DFT (PBE) gives NiPd in Pm-3m a formation energy of 0.1 eV/atom.

DFT (LDA) gives MoReSe4 in P-6m2 a volume of 19 Å³/atom.

PET-MAD-S 1.6+D3(BJ) (machine-learned potential) predicts that ordered Sn0.5Si0.5C in P3m1 has a formation energy of 0.4 eV/atom.

DFT (r2SCAN) predicts that cubic perovskite KTaO3 (biaxially strained by +2.4% in the (111) plane) has an energy relative to the unstrained cell of 16.50 meV/atom and a mean in-plane stress, positive in tension of 8.722 GPa.